Simulation summary

formula; system; theory; remark; mean static permittivity (at fixed strain); static permittivity normal to the film (at fixed strain, with its fourfold axis at about 55° to the film's normal); lowest principal static permittivity (at fixed strain); middle principal static permittivity (at fixed strain); highest principal static permittivity (at fixed strain)
silicon-doped tetragonal-phase Hf₀.₅Zr₀.₅O₂ (P42/nmc), doping level 6.25% of cation sites; clamped to the polar phase's (111) plane at 0% biaxial strain, in its own lowest orientation, one quasi-random Hf15Zr15Si2O64 cell; DFT-PBEsol; "the same calculation in r2SCAN+rVV10 missed its lab check; the tetragonal cell is distorted, and is tetragonal only on average"; 34.9; 35.7; 19.5; 41.5; 43.8